crystal & symmetry & system & method & remark & result \\
\hline
(001)-oriented CrRu$_2$ surface & C2/m & d$_{slab}$ = 12.0 Å & DFT-PBEsol & - & surface energy 3.4 J/m2 \\
Ni$_4$In$_2$Sn$_5$Bi & P$\bar{4}$2m & - & DFT-HSE06 & - & energy of formation -0.2 eV/atom \\
Pd$_9$Cu$_2$Bi & P4/mmm & neutral Va$_\text{Pd}$ (site 3 of 4), 24 atoms/cell & DFT-PBEsol & - & density of states within about 0.4 eV of the Fermi level 0.852 states/eV per atom \\
FeCo$_2$Pt$_3$Ni$_2$ & P4mm & - & SevenNet-0 (machine-learned potential) & without LO-TO splitting & top optical phonon 256 cm-1 \\
tetragonal RbK₂Mn₂F₇ & I4/mmm, #139 & iron-on-manganese substitution, 1 in 4 & SCAN+rVV10 & not the ground state; doubtful: it includes the strain energy of another functional's geometry & substitution energy 1.4 eV \\
(110)-oriented TaNb$_4$CN$_4$ surface & I4mm & d$_{slab}$ = 4.4 Å & DFT-PBEsol & - & surface energy 1.4 J/m2 \\
Sc$_4$CN & P2/m & neutral Va$_\text{Sc}$ (next to 1 C and 2 N), 24-atom supercell, referenced to the pure elements & DFT-r2SCAN & - & defect formation energy 3.1 eV \\
(100)-oriented FeCo$_4$Ni$_8$ surface & C2/m & d$_{slab}$ = 3.9 Å & PET-OMat-S (machine-learned potential) & - & surface energy 2.6 J/m2 \\
(311)-oriented K$_2$Pt surface & Fm$\bar{3}$m & d$_{slab}$ = 11.3 Å & SCAN & - & ionization energy 2.8 eV \\
Zr4GaSnN2 & P-6m2 & neutral Ga-on-Zr antisite (site 1 of 2), 32-atom cell, from the pure elements & optB88-vdW & doubtful: it includes the strain energy of another functional's geometry & defect formation energy 3.5 eV \\
HfZr5In4 & P4/mmm & - & WC & - & density of states within about 0.2 eV of the Fermi level 0.814 states/eV per atom \\
Co$_2$HfSi$_2$ & I4/mmm & Sr$_\text{Hf}$, 1/5 substitution & r2SCAN+SOC & - & density of states within about 0.4 eV of the Fermi level 0.484 states/eV per atom \\
Zn$_5$HgSe$_6$ & P1 & - & rev-vdW-DF2 & doubtful & hole mass (harmonic mean over directions) 0.449 m_e \\
ZrVTe$_4$ & P2/m & - & rVV10 & - & lowest optical phonon at the zone centre (negative if imaginary) 71.62 cm⁻¹ \\
rock-salt PbTe & Fm$\bar{3}$m & Re$_\text{Pb}$, 3.7% Re doping & r2SCAN+rVV10 & doubtful: the moment doesn't fit the electron count, so bands are partly filled on this k-mesh & net spin moment of the cell 1.477 μB; largest spin moment on one atom 1.102 μB \\
CaPd6Cu6 & C2/m & - & DFT-PBEsol & - & density of states within about 0.4 eV of the Fermi level 0.402 states/eV per atom \\
Ta$_4$Co$_5$ & - & (100) surface slab, slab thickness ca. 12 Å, Miller indices {110} in the underlying cubic lattice, Rh substitution at the outermost Co positions & DFT-HSE06 & - & work function 4.2 eV \\
(100)-oriented KTlSe$_2$ surface & I4/mcm & d$_{slab}$ = 12.0 Å & HSE12s+SOC & doubtful: it includes the strain energy of another functional's geometry & surface energy 0.2 J/m2 \\
SrCaScAgTe4 & P2/m & - & DFT-HSE06 & - & energy of formation -1.4 eV/atom \\
TiNb$_2$Ga$_2$ & P4/mbm & Zr$_\text{Ti}$, 1/6 substitution & DFT-HSE06 & - & substitution energy -0.1 eV \\
B$_4$C$_2$SeS & I$\bar{4}$ & - & DFT-r2SCAN & - & volume 9 Å³/atom \\
NaLiB$_2$C$_2$ & Pmm2 & - & GAM & - & volume 9 Å³/atom \\
Nb$_3$B$_2$ & P4/mbm & - & DFT-r2SCAN & - & energy of formation -0.7 eV/atom \\
NbW$_4$Mo & P3m1 & - & DFT-PBEsol & - & bulk modulus 292 GPa \\
Zr$_2$PdAl$_3$ & P6$_3$/mmc & - & DFT-PBEsol & - & density of states within about 0.4 eV of the Fermi level 0.841 states/eV per atom \\
(110)-oriented Pd$_2$NiAu$_3$Sn$_6$ surface & C2/m & d$_{slab}$ = 8.1 Å & MACE-MPA-0 (machine-learned potential) & - & surface energy 0.7 J/m2 \\
PbZrO$_3$ & P2$_1$/c & N$_\text{O}$ (next to 3 Zr), 1/24 substitution & r2SCAN+rVV10 & - & net spin moment of the cell 1 μB; largest spin moment on one atom 0.666 μB \\
In$_2$Al$_3$PAs$_4$ & P1 & neutral As$_\text{i}$, 30 atoms/cell & DFT-r2SCAN & - & computed widest gap near the Fermi level 0.526 eV; computed gap between filled and empty levels 0.000 eV \\
Ca$_3$InO & Pm$\bar{3}$m & - & DFT-HSE06 & - & computed band gap 0.0 eV \\
(010)-oriented Y$_3$Ag$_2$Si$_4$ surface & C2/m & d$_{slab}$ = 4.2 Å & DFT (LDA) & - & density of states within about 0.2 eV of the Fermi level 0.544 states/eV per atom \\
KHI$_2$ & I4/mcm & - & PET-OMat-S (machine-learned potential) & - & bulk modulus 9 GPa \\
ZrNi2Ge3 & I4/mmm & - & DFT-r2SCAN & - & volume 15 Å³/atom \\